Simulation summary

According to HSE06@PBE, ordered GeS₀.₅Te₀.₅ (space group Cm) has a theoretical direct gap Eg,dir of 0.764 eV.
At the MACE-MPA-0 (machine-learned potential) level, an Ag-on-Ca substitution in CaMgF₄ (space group P4/mmm) (substituted fraction x = 1/4) shows a ΔE_sub of 8.34 eV.
According to DFT-PBEsol, NiAg3Cu4 (space group Cm) has an a-axis lattice constant of 4.669 angstrom, a lattice parameter b of 2.678 angstrom, a lattice constant c of 17.17 angstrom, a theoretical density of 9.888 g/cm^3, a mean NN distance of 2.552 angstrom and an average distance d_avg from Ni to the 12 nearest atoms of 2.624 angstrom.
At the HSE06@PBE level, a (110) slab of ZnSe (approx. thickness 12 Å, S instead of the outermost Se) shows a theoretical direct gap Eg,dir of 2.713 eV.
At the r²SCAN+rVV10 level, Al2SeS (space group P63mc) shows a theoretical direct gap Eg,dir of 2.679 eV.
According to DFT-PBE, zinc-blende WC has a N(E) within ~0.4 eV of EF of 0.560 states/eV per atom.
According to DFT-r2SCAN, W₂Ag(001) surface (space group Fmmm) (20.8 Å thick film) has a N(E) within ~0.2 eV of EF of 0.720 states/eV per atom.
At the DFT (LDA) level, theta-Al₂O₃(001) surface (21.9 Å thick film) shows an EA of 4.10 eV. Measurements on Al2O3 (phase not stated) find an electron affinity of 1.35 eV.